First-principles data

crystal & symmetry & case & functional & remark & result & experiment \\
\hline
IrPb2 & Fm-3m & - & revTPSS & - & density of states within about 0.4 eV of the Fermi level 0.446 states/eV per atom & - \\
Cr$_{8}$Al$_{3}$C & No. 89 & - & rSCAN & - & density of states within about 0.4 eV of the Fermi level 0.857 states/eV per atom & - \\
Al$_{6}$GaN$_{3}$As$_{4}$ & No. 160 & - & PBEsol & - & density of states within about 0.4 eV of the Fermi level 0.113 states/eV per atom & - \\
4Hb-TaS2 & P63/mmc & - & revTPSS & - & density of states within about 0.4 eV of the Fermi level 0.514 states/eV per atom & - \\
Mn$_{3}$GaN & No. 123 & - & MS1 & not the ground state & density of states within about 0.4 eV of the Fermi level 0.683 states/eV per atom; largest spin moment on one atom 2.734 μB & Mn3GaN (cubic, Pm-3m): ordered moment = 2.34 μB (for Mn, 4.2 K) \\
Mg$_{2}$NbO$_{3}$ & No. 12 & lattice parameters set to Mg$_{2}$VO$_{3}$ values & HSE12 & doubtful: a missing or small moment may come from starting with too little spin, or none & density of states within about 0.4 eV of the Fermi level 0.132 states/eV per atom & - \\
LuScTi$_{4}$Co$_{6}$ & No. 139 & - & BLYP+SOC & - & density of states within about 0.4 eV of the Fermi level 0.942 states/eV per atom; largest spin moment on one atom 0.773 μB; largest orbital moment on one atom, in size 0.036 μB & - \\
PtAu$_{2}$Cu$_{9}$ & No. 164 & - & WC & - & density of states within about 0.4 eV of the Fermi level 0.263 states/eV per atom & - \\